Relaxed structures from a DFT study of P on Ga's site at the Ga core of the 90° Shockley partial in GaAs (F-43m)

They can include metastable forms and reference structures, such as a clean host or a free molecule. Learned potentials proposed many of the starting structures, and made any amorphous part.

The defect in the dipole's cell (As288Ga287P, charge +3, net moment 1 μB), relaxed in r2SCAN:
576
Lattice="19.6274 -19.6999 0.0151 21.968 19.6999 -0.0305 0 0 16.0337" pbc="T T T"
As 15.678 -13.529 0.009
Ga 17.997 -12.706 0.01
As 10.982 -10.262 0.021
As 17.967 -10.247 0.01
As 24.877 -10.23 0.002
Ga 20.285 -9.43 0.007
As 20.323 -6.972 0.011
As 27.202 -6.989 0.001
Ga 22.641 -6.151 0.006
Ga 29.507 -6.2 0.021
Ga 8.607 -6.134 0.018
Ga 15.704 -6.145 0.006
As 8.517 -3.655 0.013
As 15.828 -3.684 0.007
As 22.763 -3.692 0.006
As 29.564 -3.744 0.014
Ga 3.807 -2.874 0.007
Ga 18.192 -2.868 0.01
Ga 25.084 -2.864 -0.003
As 3.469 -0.416 0.042
As 18.514 -0.423 0.025
Ga 1.111 0.422 0.001
Ga 20.847 0.424 -0.003
Ga 7.858 0.468 0.014
As 35.448 2.824 0.001
As 21.143 2.87 0.003
As 14.38 2.989 0.012
Ga 23.478 3.707 -0.002
Ga 37.755 3.713 -0.015
Ga 16.668 3.759 0.005
As 30.603 6.098 0.03
As 16.714 6.187 0.009
As 23.586 6.162 0
Ga 32.939 6.947 -0.001
Ga 19.014 6.994 -0.001
Ga 25.917 6.972 0.003
As 12.135 9.411 -0.014
As 19.026 9.437 0.004
As 25.952 9.435 -0.002
Ga 14.434 10.206 0.028
Ga 21.325 10.263 -0.006
Ga 28.278 10.252 0.009
As 21.284 12.718 -0.011
As 28.254 12.725 -0.008
Ga 16.692 13.462 -0.009
Ga 23.585 13.538 -0.015
As 23.475 15.996 -0.027
Ga 18.852 16.797 -0.023
Ga 30.589 3.613 0.085
As 14.407 12.642 0.069
Ga 31.876 -3.018 0.216
Ga 13.931 0.608 0.263
As 32.435 -0.628 0.725
Ga 11.669 0.656 1.234
As 34.73 -0.62 1.738
Ga 12.172 -6.059 1.947
As 12.232 -3.554 1.861
Ga 24.324 0.425 1.938
As 10.982 2.942 1.885
Ga 8.703 7.009 1.937
As 16.984 -16.814 2.007
Ga 19.283 -15.979 2.01
As 19.167 -13.529 2.011
As 26.044 -13.498 1.991
Ga 14.469 -12.746 2.016
Ga 21.467 -12.705 2.008
As 14.465 -10.261 2.012
As 21.436 -10.254 2.008
As 28.311 -10.263 1.983
Ga 30.619 -9.506 2.002
Ga 9.817 -9.408 2.027
Ga 16.799 -9.433 2.017
Ga 23.736 -9.427 2.009
As 30.609 -7.082 2.008
As 16.839 -6.963 2.025
As 23.768 -6.978 2.009
As 9.83 -6.91 2.016
Ga 19.177 -6.152 2.017
Ga 26.073 -6.173 2.003
As 5.024 -3.679 2.017
As 19.303 -3.692 2.025
As 26.166 -3.718 2.001
Ga 35.109 -3.039 2.007
Ga 21.643 -2.859 2.008
Ga 28.471 -2.935 2.014
Ga 14.681 -2.819 1.992
As 28.789 -0.478 1.95
As 21.964 -0.411 1.994
Ga 4.633 0.434 2.036
Ga 39.28 0.434 1.963
As 4.231 2.875 1.994
As 17.717 2.871 2.014
As 24.637 2.87 1.991
Ga 34.156 3.569 2.007
Ga 20.028 3.702 2.01
Ga 27.012 3.665 1.999
Ga 6.47 3.771 1.969
Ga 13.224 3.845 1.969
As 27.089 6.134 2.001
As 34.102 6.07 1.995
As 20.13 6.155 2.005
As 13.278 6.252 2.004
Ga 29.437 6.933 2.04
Ga 15.588 6.995 2.014
Ga 22.441 6.986 2.003
As 15.587 9.425 2.027
As 22.474 9.444 2.001
As 29.463 9.423 2.013
Ga 17.879 10.244 2.009
Ga 24.79 10.265 2
As 17.837 12.689 2.007
As 24.763 12.727 1.992
Ga 20.122 13.524 1.995
Ga 27.079 13.554 1.998
As 20.011 15.977 1.981
Ga 22.289 16.815 1.976
As 21.977 19.274 1.971
Ga 32.894 -6.303 2.116
Ga 7.342 -2.827 2.059
As 7.046 -0.362 2.15
As 15.167 -0.404 2.098
Ga 17.478 0.42 2.056
As 31.71 2.768 2.138
As 32.857 -3.873 2.241
Ga 31.035 0.393 2.454
As 11.624 -0.356 3.592
Ga 11.132 -2.772 3.914
As 38.088 -0.429 3.908
Ga 27.643 0.401 3.905
Ga 35.698 0.415 3.875
Ga 9.88 3.831 3.912
As 9.853 6.248 3.938
As 20.439 -16.822 4.012
Ga 22.72 -15.98 4.013
As 15.675 -13.538 4.016
As 22.615 -13.536 4.01
Ga 17.995 -12.714 4.014
Ga 24.901 -12.71 4.009
As 10.981 -10.267 4.026
As 17.968 -10.255 4.016
As 24.865 -10.27 4.008
Ga 27.161 -9.477 3.993
Ga 13.3 -9.391 4.006
Ga 20.286 -9.437 4.014
As 20.325 -6.98 4.016
As 27.161 -7.046 4.004
As 13.32 -6.894 3.987
Ga 29.47 -6.334 4.011
Ga 22.639 -6.154 4.012
Ga 15.679 -6.113 4.026
Ga 8.663 -6.044 4.026
As 29.461 -3.921 4.002
As 36.243 -3.767 4.031
As 22.757 -3.699 4.009
As 15.772 -3.645 4.04
As 8.681 -3.532 4.024
Ga 3.791 -2.888 4.013
Ga 18.158 -2.85 4.025
Ga 25.074 -2.878 4.002
As 3.464 -0.429 3.997
As 25.341 -0.425 3.979
Ga 1.134 0.427 3.984
Ga 20.863 0.422 4.03
As 28.15 2.824 4.026
As 14.278 2.886 3.959
As 21.152 2.871 4.01
As 35.42 2.857 3.994
As 7.602 3.012 3.984
Ga 16.589 3.696 4.008
Ga 23.489 3.701 3.999
Ga 37.754 3.703 3.976
As 16.684 6.145 4.016
As 23.595 6.161 4.002
Ga 32.94 6.936 4.007
Ga 12.146 7.031 4.007
Ga 18.989 6.966 4.009
Ga 25.927 6.98 4.002
As 19.016 9.416 4.008
As 25.968 9.45 4
As 12.134 9.451 4.011
Ga 14.447 10.2 4.04
Ga 21.315 10.25 4.005
Ga 28.298 10.282 4.009
As 21.277 12.706 3.999
As 28.3 12.769 3.996
Ga 16.695 13.483 4.019
Ga 23.577 13.528 3.994
As 23.463 15.985 3.982
Ga 18.857 16.819 3.978
As 18.503 -0.407 4.09
Ga 13.979 0.433 4.061
Ga 30.571 3.606 4.133
As 30.597 6.092 4.072
As 14.427 12.626 4.08
Ga 31.67 -3.045 4.245
Ga 8.007 0.626 4.213
As 31.152 -0.642 4.773
Ga 10.387 0.644 5.444
As 28.849 -0.628 5.763
As 34.782 -0.482 5.922
Ga 39.258 0.423 5.922
As 10.947 2.971 5.909
As 16.963 -16.823 6.013
Ga 19.271 -15.991 6.015
As 19.16 -13.537 6.02
As 26.049 -13.499 6.019
Ga 14.504 -12.695 6.02
Ga 21.464 -12.717 6.018
As 21.431 -10.264 6.019
As 14.479 -10.222 6.012
As 28.311 -10.249 5.999
Ga 30.614 -9.474 6.03
Ga 9.815 -9.41 6.03
Ga 16.812 -9.42 6.018
Ga 23.732 -9.442 6.013
As 16.849 -6.959 6.017
As 23.756 -6.995 6.016
As 30.607 -7.05 6.039
As 9.825 -6.915 6.029
Ga 26.062 -6.207 6.012
Ga 12.164 -6.06 6.008
Ga 19.184 -6.15 6.018
As 26.128 -3.762 6.013
As 5.004 -3.706 6.011
As 19.309 -3.694 6.017
As 12.214 -3.563 5.996
Ga 28.427 -3.032 5.988
Ga 7.316 -2.856 6.009
Ga 21.648 -2.863 6.015
Ga 35.083 -2.945 6.017
As 21.97 -0.417 6.027
Ga 4.502 0.439 6.011
Ga 24.297 0.436 6.003
As 4.238 2.887 5.998
As 17.69 2.866 6.017
As 24.619 2.879 6.011
Ga 13.257 3.741 5.979
Ga 20.016 3.691 6.009
Ga 26.977 3.693 6.003
Ga 34.237 3.688 6.036
Ga 6.494 3.767 6.019
As 20.125 6.148 6.012
As 13.264 6.179 5.997
As 27.077 6.154 6.014
As 34.155 6.152 6.01
Ga 8.706 7.021 5.957
Ga 15.567 6.972 6.022
Ga 22.439 6.975 6.006
Ga 29.421 6.962 6.049
As 15.581 9.408 6.041
As 22.472 9.433 6.007
As 29.455 9.441 6.021
Ga 17.878 10.225 6.013
Ga 24.788 10.251 6.004
As 17.846 12.669 6.01
As 24.755 12.713 5.997
Ga 20.123 13.53 6.001
Ga 27.069 13.532 5.995
As 20.013 15.988 5.986
Ga 22.295 16.825 5.985
As 21.993 19.285 5.955
Ga 32.904 -6.288 6.093
Ga 14.625 -2.782 6.057
As 6.814 -0.42 6.076
Ga 17.296 0.427 6.077
As 32.871 -3.857 6.173
As 14.874 -0.327 6.202
As 31.911 2.821 6.151
Ga 32.554 0.44 6.458
As 10.175 -0.401 7.69
Ga 10.82 -2.801 7.915
As 25.502 -0.425 7.94
Ga 27.898 0.414 7.898
Ga 35.935 0.389 7.877
Ga 9.858 3.818 7.916
As 20.437 -16.823 8.019
Ga 22.72 -15.988 8.018
As 15.678 -13.528 8.024
As 22.624 -13.535 8.021
Ga 17.997 -12.706 8.025
Ga 24.904 -12.679 8.016
As 10.98 -10.256 8.038
As 17.967 -10.246 8.025
As 24.881 -10.239 8.018
Ga 13.306 -9.405 8.022
Ga 20.286 -9.43 8.022
Ga 27.183 -9.435 8.007
As 20.323 -6.972 8.025
As 27.204 -6.991 8.019
As 13.341 -6.919 8.004
Ga 22.641 -6.151 8.021
Ga 29.508 -6.201 8.038
Ga 8.594 -6.139 8.033
Ga 15.696 -6.136 8.023
As 36.233 -3.794 8.004
As 8.51 -3.674 8.033
As 15.815 -3.675 8.017
As 22.763 -3.692 8.02
As 29.565 -3.746 8.031
Ga 3.817 -2.873 8.024
Ga 18.181 -2.865 8.024
Ga 25.084 -2.866 8.011
As 18.493 -0.419 8.032
As 38.234 -0.437 7.957
Ga 1.131 0.423 8.018
Ga 20.832 0.424 8.01
As 35.448 2.825 8.018
As 7.633 2.893 7.996
As 21.138 2.869 8.016
As 28.187 2.853 7.983
As 14.357 2.999 8.018
Ga 23.475 3.706 8.013
Ga 37.756 3.714 8
Ga 16.65 3.755 8.024
As 30.603 6.1 8.047
As 9.843 6.235 7.958
As 16.714 6.187 8.025
As 23.583 6.16 8.016
Ga 12.145 7.002 7.994
Ga 19.012 6.993 8.017
Ga 25.914 6.97 8.019
Ga 32.939 6.951 8.016
As 12.138 9.424 8.005
As 19.028 9.438 8.021
As 25.948 9.432 8.015
Ga 14.438 10.214 8.044
Ga 28.274 10.247 8.026
Ga 21.327 10.264 8.011
As 21.286 12.72 8.006
As 28.247 12.716 8.009
Ga 16.694 13.466 8.007
Ga 23.589 13.541 8.002
As 23.481 16 7.991
Ga 18.855 16.799 7.993
As 3.501 -0.414 8.063
Ga 7.907 0.432 8.077
Ga 30.589 3.614 8.101
As 14.409 12.649 8.087
Ga 31.876 -3.018 8.233
Ga 13.893 0.622 8.32
As 32.435 -0.628 8.742
Ga 11.617 0.676 9.325
As 34.73 -0.619 9.754
As 12.223 -3.515 9.903
Ga 24.324 0.425 9.95
As 10.976 2.982 9.891
As 16.985 -16.815 10.022
Ga 19.284 -15.979 10.025
As 19.168 -13.529 10.025
As 26.047 -13.508 10.011
Ga 14.469 -12.745 10.03
Ga 21.468 -12.706 10.02
As 14.465 -10.259 10.024
As 21.437 -10.254 10.022
As 28.309 -10.255 10.01
Ga 30.619 -9.504 10.021
Ga 9.819 -9.404 10.046
Ga 16.799 -9.432 10.031
Ga 23.737 -9.428 10.021
As 30.609 -7.081 10.028
As 16.839 -6.963 10.036
As 23.768 -6.978 10.023
As 9.829 -6.904 10.033
Ga 19.177 -6.152 10.03
Ga 26.074 -6.173 10.019
Ga 12.167 -6.033 9.984
As 5.025 -3.677 10.038
As 19.304 -3.691 10.034
As 26.166 -3.718 10.017
Ga 35.11 -3.038 10.024
Ga 21.644 -2.859 10.021
Ga 28.471 -2.935 10.031
Ga 14.685 -2.818 10.013
As 28.789 -0.478 9.966
As 21.963 -0.411 10.002
Ga 39.281 0.434 9.975
As 4.232 2.873 10.014
As 17.719 2.869 10.027
As 24.637 2.87 10.005
Ga 34.156 3.57 10.023
Ga 20.029 3.702 10.025
Ga 27.013 3.665 10.015
Ga 6.474 3.757 9.96
Ga 13.225 3.859 9.981
As 27.09 6.135 10.017
As 34.102 6.071 10.01
As 20.13 6.155 10.023
As 13.28 6.263 10.018
Ga 8.698 7.02 9.961
Ga 15.591 7 10.028
Ga 22.441 6.986 10.021
As 15.589 9.429 10.044
As 22.475 9.444 10.018
As 29.464 9.425 10.03
Ga 17.881 10.246 10.025
Ga 24.79 10.265 10.017
As 17.838 12.691 10.023
As 24.763 12.728 10.01
Ga 20.123 13.525 10.012
Ga 27.079 13.555 10.014
As 20.011 15.978 9.997
Ga 22.29 16.816 9.992
As 21.978 19.274 9.98
Ga 32.894 -6.301 10.134
Ga 7.342 -2.821 10.07
As 15.166 -0.404 10.125
Ga 4.644 0.434 10.079
Ga 17.48 0.417 10.076
Ga 29.438 6.935 10.057
As 7.058 -0.354 10.211
As 31.71 2.768 10.154
As 32.857 -3.872 10.259
Ga 31.035 0.394 10.471
As 11.669 -0.312 11.763
As 38.087 -0.429 11.921
Ga 27.643 0.402 11.92
Ga 35.697 0.414 11.89
Ga 9.853 3.833 11.884
As 20.435 -16.82 12.028
Ga 22.715 -15.977 12.027
As 15.676 -13.54 12.029
As 22.611 -13.533 12.027
Ga 17.996 -12.714 12.028
Ga 24.894 -12.705 12.017
As 10.982 -10.269 12.043
As 17.969 -10.256 12.03
As 24.862 -10.266 12.023
Ga 27.157 -9.471 12.015
Ga 13.303 -9.398 12.021
Ga 20.287 -9.437 12.028
As 20.326 -6.98 12.03
As 27.159 -7.042 12.024
As 13.328 -6.902 12.001
Ga 29.469 -6.333 12.03
Ga 22.64 -6.153 12.026
Ga 8.665 -6.05 12.045
Ga 15.687 -6.12 12.042
As 29.461 -3.92 12.019
As 36.242 -3.769 12.047
As 22.758 -3.698 12.024
As 8.669 -3.531 12.047
Ga 3.782 -2.888 12.029
Ga 18.172 -2.854 12.04
Ga 25.074 -2.877 12.017
Ga 11.108 -2.776 11.972
As 3.44 -0.431 12.014
As 25.34 -0.424 11.993
Ga 1.118 0.427 12
Ga 20.877 0.423 12.043
As 28.149 2.824 12.042
As 14.299 2.89 11.961
As 21.158 2.872 12.023
As 35.419 2.856 12.01
As 7.583 3.032 12.015
Ga 16.61 3.698 12.024
Ga 23.493 3.702 12.014
Ga 37.754 3.701 11.99
As 16.686 6.145 12.031
As 9.853 6.247 11.966
As 23.598 6.162 12.018
Ga 32.94 6.935 12.024
Ga 12.148 7.028 12.02
Ga 18.991 6.967 12.026
Ga 25.929 6.98 12.019
As 12.133 9.448 12.031
As 19.015 9.415 12.025
As 25.969 9.451 12.017
Ga 21.315 10.25 12.023
Ga 28.299 10.282 12.026
As 21.275 12.705 12.016
As 28.3 12.77 12.014
Ga 16.694 13.481 12.036
Ga 23.575 13.526 12.011
As 23.457 15.982 12
Ga 18.856 16.818 11.994
As 15.788 -3.652 12.051
As 18.523 -0.411 12.101
Ga 14.046 0.443 12.116
Ga 30.571 3.605 12.149
As 30.597 6.092 12.089
Ga 14.445 10.197 12.057
As 14.426 12.623 12.097
Ga 31.67 -3.045 12.262
Ga 7.964 0.666 12.313
As 31.152 -0.642 12.79
P 10.303 0.682 13.411
As 28.848 -0.626 13.78
As 34.783 -0.483 13.939
Ga 39.249 0.422 13.938
As 10.925 2.913 13.885
As 16.96 -16.823 14.029
Ga 19.267 -15.99 14.032
As 19.157 -13.536 14.036
As 26.035 -13.478 14.036
Ga 14.507 -12.703 14.034
Ga 21.459 -12.713 14.035
As 21.428 -10.261 14.036
As 28.31 -10.251 14.019
As 14.483 -10.233 14.024
Ga 30.612 -9.476 14.049
Ga 9.817 -9.416 14.048
Ga 16.815 -9.425 14.034
Ga 23.728 -9.439 14.029
As 16.855 -6.964 14.033
As 23.754 -6.992 14.033
As 9.829 -6.918 14.046
Ga 19.189 -6.152 14.035
Ga 26.059 -6.202 14.03
Ga 12.176 -6.089 14.025
As 26.126 -3.758 14.031
As 4.995 -3.711 14.028
As 19.316 -3.696 14.035
As 12.252 -3.589 13.997
Ga 28.426 -3.03 14.005
Ga 7.302 -2.859 14.027
Ga 21.654 -2.864 14.032
Ga 35.083 -2.946 14.034
As 21.977 -0.417 14.044
Ga 4.463 0.438 14.029
Ga 24.301 0.437 14.02
As 4.224 2.891 14.017
As 17.706 2.867 14.033
As 24.62 2.88 14.028
Ga 13.301 3.693 13.999
Ga 20.029 3.693 14.025
Ga 26.979 3.694 14.02
Ga 6.466 3.797 14.036
As 13.239 6.141 14.013
As 20.129 6.149 14.028
As 34.156 6.149 14.026
As 27.078 6.155 14.031
Ga 15.556 6.948 14.038
Ga 8.699 7.019 13.979
Ga 22.443 6.976 14.023
As 22.473 9.433 14.024
As 29.457 9.44 14.038
Ga 17.87 10.214 14.03
Ga 24.788 10.251 14.022
As 17.84 12.661 14.027
As 24.753 12.712 14.015
Ga 20.118 13.524 14.018
Ga 27.067 13.53 14.013
As 20.007 15.983 14.003
Ga 22.287 16.822 14.001
As 21.979 19.283 13.97
As 30.606 -7.051 14.057
Ga 32.903 -6.29 14.111
Ga 14.665 -2.792 14.074
As 6.761 -0.429 14.094
Ga 17.347 0.426 14.096
Ga 34.237 3.686 14.053
Ga 29.422 6.961 14.066
As 15.57 9.389 14.058
As 32.871 -3.858 14.19
As 14.945 -0.341 14.224
As 31.911 2.82 14.168
Ga 32.555 0.439 14.475
As 10.157 -0.364 15.567
Ga 10.852 -2.849 15.884
Ga 27.898 0.415 15.916
Ga 35.934 0.388 15.895
As 20.431 -16.823 16.037
Ga 22.712 -15.983 16.039
As 22.618 -13.531 16.038
Ga 24.893 -12.668 16.037
Ga 13.312 -9.424 16.035
Ga 27.18 -9.432 16.024
As 13.354 -6.944 16.015
As 36.231 -3.797 16.02
As 25.502 -0.423 15.96
As 38.233 -0.438 15.977
As 7.596 2.914 16.009
As 28.186 2.853 16.001
Ga 9.839 3.77 15.968
As 9.848 6.199 15.959
Ga 12.144 6.987 16.015
